germanium, titanium substitutional (Ti_Ge), zero net charge by r²SCAN → on-site force constant of Ti (in any direction) 11.0 eV/Å²
gallium(III) phosphide, titanium replacing gallium (Ti_Ga), charge state +1 by GGA-PBEsol (remark: from a small supercell, whose images affect the defect strongly) → on-site force constant of Ti (in any direction) 13.2 eV/Å²
cubic BAs (space group F-43m), Ti on B's site, neutral, 1 unpaired electron, Ti relaxed off the site, like an interstitial beside a vacancy by GGA-PBEsol (remark: its small supercell probably lowers the symmetry; rough, as its electronic state depends on the k-points; sensitive to a small gap between the defect's levels) → on-site force constant of Ti (softest direction) 19.4 eV/Å², on-site force constant of Ti (intermediate direction) 20.7 eV/Å², on-site force constant of Ti (stiffest direction) 24.9 eV/Å²
3C-SiC (space group F-43m), Ti on C's site, charge +2, Ti relaxed off the site, like an interstitial beside a vacancy by GGA-PBEsol (remark: from a small supercell, whose images affect the defect strongly) → on-site force constant of Ti (softest direction) 23.7 eV/Å², on-site force constant of Ti (intermediate direction) 31.5 eV/Å², on-site force constant of Ti (stiffest direction) 31.5 eV/Å²